Computed values

Within DFT-PBEsol, Ca3InNSb2 (Immm) is found to have a formation energy per atom of -0.84 eV atom⁻¹.

Ga$_{2}$Al$_{2}$P$_{3}$Sb (#160) was studied in DFT-PBEsol, where its wavenumber of the lowest-lying optical phonon at the Brillouin zone centre (negative if imaginary) equals 44.64 cm^-1.

SrHfPb$_{2}$O$_{6}$ (#216) was studied in MACE-MPA-0 (machine-learned potential), where its formation energy per atom equals -2.25 eV atom⁻¹.

In2O2ClBr (Pmm2) (on the lattice of Tl2O2ClBr) was studied in r²SCAN+D3(BJ) (remark: doubtful), where its harmonic mean of the directional hole effective masses equals 2.219 mₑ.